DFT results

AgBiCsRb [P21/m, #11] was studied in DFT-r2SCAN, where its heat of formation equals -0.42 eV per atom.

Within r²SCAN-L, AlAs2Ga3P2 [R3m, #160] is found to have a calculated energy gap of 1.34 eV.

Within AM05, Hf4Ni2PdPtSi4 [Pm, #6] is found to have an average electron effective mass of 0.81 mₑ.

HgSe3TeZn3 [P3m1, #156] was studied in DFT-PBEsol, where its lowest ω_opt(Γ) (< 0 if imaginary) equals 19.47 cm-1.

CaINSr [P-6m2, #187] was studied in DD-PBE0, where its calculated smallest direct gap equals 3.356 eV.

SrSi2-type BaSi2 ((001) biaxial strain, ε = -1.5%) was studied in DFT-r2SCAN, where its density ρ equals 4.280 g/cm³, its mean nearest-neighbor separation equals 2.736 Å, its shortest Si–neighbor distance in the first coordination shell equals 2.429 Å, its longest Si–neighbour distance in the first coordination sphere equals 2.440 Å and its relative change in the (001) interplanar spacing equals 1.270 %. In the lab, unstrained BaSi2 (orthorhombic BaSi2 type, Pnma) shows a density of 3.54 g/cm³.

Within HSE06@PBE, Al6AsP5 [Cm, #8] (-1% uniaxial deformation along [001]) is found to have a calculated energy gap of 2.15 eV.

FeIr2W [P4/mmm, #123] (lattice parameters set to NbFeIr2 values) was studied in PBEsol+DMFT, where its largest paramagnetic-state d-shell local moment at long times equals 0.441 μ_B, its maximum equal-time d-shell moment equals 1.861 μ_B and its quasiparticle mass renormalization equals 1.362.

Within r²SCAN+rVV10, PdCrSe4 [P2/m] is found to have a Se-site bond length averaged over the 3 nearest neighbours of 2.510 Å.

AlGaZn2 [C2/m, #12] ((001) biaxial strain, ε_∥ = +2.4%, ε_⊥ = 0) was studied in DFT-PBEsol, where its half-trace of the in-plane stress tensor (compression negative) equals 3.896 GPa.

CKN5O2 [Cc, #9] ((001) biaxial strain, ε = -1%) was studied in DFT-HSE06, where its longest C–neighbour distance in the first coordination sphere equals 1.422 Å and its relative change in the (001) interplanar spacing equals 0.868 %.

Ir4NiRh5 [P4/mmm, #123] was studied in DFT-PBEsol, where its atomic volume equals 13.4 Å^3/atom.

Within PET-OMAD-S (machine-learned potential), Hg4Mg2SeTe5 [Cm, #8] is found to have an atomic volume of 33.0 Å^3/atom.

Within DFT-PBEsol, MgSe4Zn3 [P-43m, #215] (remark: without LO-TO splitting) is found to have an ω_max(Γ) of 298 cm-1.

Within r²SCAN+rVV10, MnSe4Sn [P2/m, #10] (++−− spin pattern) is found to have a calculated energy gap of 0.00 eV.

Ga3N2Sb [R3] was studied in DFT-r2SCAN, where its calculated energy gap equals 0.00 eV.

Pd5Re [Cmmm, #65] ((001) biaxial strain, ε = +1.2%) was studied in DFT-PBEsol, where its DOS near E_F (about ±0.2 eV) equals 0.913 states/eV per atom, its elastic strain energy equals 3.866 meV per atom and its half-trace of the in-plane stress tensor (compression negative) equals 3.439 GPa.

Within DFT-HSE06, Co2Si2V [I4/mmm, #139] (lattice parameters set to Co2ZrSi2 values) is found to have a DOS near E_F (about ±0.2 eV) of 0.205 states/eV per atom, a spin polarization near E_F of -69.28 %, an isotropic shear modulus μ (Hill approximation) of 62.21 GPa, an E_VRH of 161.5 GPa, a C11 of 197.3 GPa and a C12 of 64.31 GPa.

AlGa3NP3 [Amm2, #38] was studied in DFT-r2SCAN, where its K_0 equals 103 GPa.

FeBi2F8 [C2/m] (+1.5% biaxial strain in the (001) plane, other dimensions held) was studied in PBEsol+DMFT, where its largest paramagnetic-state d-shell local moment at long times equals 3.923 μ_B and its maximum equal-time d-shell moment equals 3.933 μ_B.

Al2LaO6Y [Pmma, #51] (Pmma ordering, 67% unlike pairs) was studied in MACE-MPA-0 (machine-learned potential), where its maximum zone-centre vibrational frequency of the computational cell equals 727.0 cm-1 and its relative energy E_rel (reference: Imm2 ordering) equals 8.078 meV per atom.

Bi2O7Si2 [C2/m, #12] was studied in DFT-HSE06, where its heat of formation equals -2.16 eV per atom.

Pd7Au2 [P-31m] was studied in DFT (LDA), where its DOS near E_F (about ±0.2 eV) equals 1.553 states/eV per atom.

Hf2ZrGeSe8 [Cmmm] was studied in DFT (LDA) (remark: doubtful: it includes the strain energy of another functional's geometry), where its heat of formation equals -0.89 eV per atom.

Within WC, Ge3Si2C [P3m1] (at 2 GPa) is found to have a DOS near E_F (about ±0.4 eV) of 0.135 states/eV per atom.

ZnPb4S4Se [P1] was studied in PET-OMat-S (machine-learned potential), where its isotropic shear modulus μ (Hill approximation) equals 18.78 GPa, its E_VRH equals 46.76 GPa, its Poisson's ratio (Voigt–Reuss–Hill average) equals 0.245, its longitudinal wave speed c_L in a polycrystal equals 2.855 km s⁻¹, its polycrystalline transverse sound velocity equals 1.659 km s⁻¹ and its Debye temperature from elastic wave velocities equals 183.1 K.

CdPrRbSe3 [Cmcm, #63] was studied in DFT-PBEsol, where its DOS near E_F (about ±0.4 eV) equals 0.934 states/eV per atom, its spin polarization near E_F equals 99.99 % and its maximum atom-resolved spin moment equals 2.035 μ_B.

As2CrNi3 [Ibam, #72] was studied in DFT-PBEsol, where its magnetic moment per atom equals 0.05 μB per atom.

Within DFT-PBEsol, ClCs2I3Zn [Immm, #71] (lattice parameters set to Cs2CdClI3 values) is found to have an average electron effective mass of 0.48 mₑ.

BCSc6 [P2/m, #10] was studied in DFT (LDA), where its DOS near E_F (about ±0.2 eV) equals 1.251 states/eV per atom.

Al5CoNiTa [Pmm2, #25] was studied in SCAN (remark: doubtful: it includes the strain energy of another functional's geometry), where its heat of formation equals -0.36 eV per atom.

Within MS-PBEl, TaRu8 [I4/mmm] is found to have a calculated energy gap of 0.00 eV.